crystal & symmetry & case & method & remark & result \\
\hline
SnRuCa & P4/nmm & - & DFT (LDA) & - & density of states N(E) averaged over approximately EF ± 0.2 eV 0.379 states/eV per atom \\
Mo3Zr2Si4(010) surface & P2_1/c & t_film = 6.7 Å & DFT-r2SCAN & - & density of states N(E) averaged over approximately EF ± 0.2 eV 0.519 states/eV per atom \\
Al2CuNi(110) surface & Fm-3m & t_film = 8.2 Å & DFT-r2SCAN & doubtful & density of states N(E) averaged over approximately EF ± 0.2 eV 0.350 states/eV per atom \\
UCoSn & P-62m & - & PBEsol+SOC & - & density of states N(E) averaged over approximately EF ± 0.2 eV 1.708 states/eV per atom; largest local magnetic moment (spin contribution) 1.652 μB; largest absolute orbital contribution to an atom's magnetic moment 1.944 μB \\
AlIr4 & - & (100)-oriented slab, approx. thickness: 9 Å, orientation: {310} (parent cubic basis), substitution: Cu for outermost Ir & HSE12s & - & density of states N(E) averaged over approximately EF ± 0.2 eV 0.545 states/eV per atom \\
AlZnY2 & P4/mmm & - & DFT-PBEsol & - & density of states N(E) averaged over approximately EF ± 0.2 eV 0.604 states/eV per atom; Fermi velocity averaged over the Fermi surface 3.355 10⁵ m/s; shear modulus (VRH average) 41.14 GPa; polycrystalline Young's modulus (Hill) 102.7 GPa; elastic modulus C11 97.43 GPa; elastic modulus C12 49.22 GPa \\
InPt2Mg(100) surface & I4/mmm & t_film = 8.3 Å & DFT-PBEsol & doubtful & density of states N(E) averaged over approximately EF ± 0.2 eV 0.439 states/eV per atom \\
MgLa2Co2 & Immm & (010) surface, 11.4 Å film & DFT-HSE06 & - & density of states N(E) averaged over approximately EF ± 0.2 eV 0.524 states/eV per atom \\
SnIrBaGe(100) surface & P4/nmm & t_film = 4.2 Å & DFT-r2SCAN & doubtful & density of states N(E) averaged over approximately EF ± 0.2 eV 0.438 states/eV per atom \\
Ti4C3Bi(11-20) surface & R-3m & t_film = 7.9 Å & HSE12 & - & density of states N(E) averaged over approximately EF ± 0.2 eV 0.335 states/eV per atom \\
CuPd2Sc(100) surface & I4/mmm & t_film = 8.0 Å & DFT-r2SCAN & doubtful & density of states N(E) averaged over approximately EF ± 0.2 eV 0.476 states/eV per atom \\
GaZnTiHf(100) surface & I-4m2 & t_film = 6.2 Å & DFT-PBEsol & - & density of states N(E) averaged over approximately EF ± 0.2 eV 1.216 states/eV per atom \\
IrCa6Sr2(111) surface & Fm-3m & t_film = 19.5 Å & r2SCAN+SOC & doubtful & density of states N(E) averaged over approximately EF ± 0.2 eV 0.792 states/eV per atom \\
SrMg2Ag4 & I4/mmm & (100) surface, 3.6 Å film & DFT-r2SCAN & doubtful & density of states N(E) averaged over approximately EF ± 0.2 eV 0.506 states/eV per atom \\
Ga2InN2As(010) surface & Imm2 & t_film = 5.4 Å & vdW-DF3-opt2 & - & density of states N(E) averaged over approximately EF ± 0.2 eV 0.233 states/eV per atom \\
Ga4Ag2PdBa(10-10) surface & R-3m & t_film = 3.8 Å & DFT-HSE06 & doubtful & density of states N(E) averaged over approximately EF ± 0.2 eV 0.337 states/eV per atom \\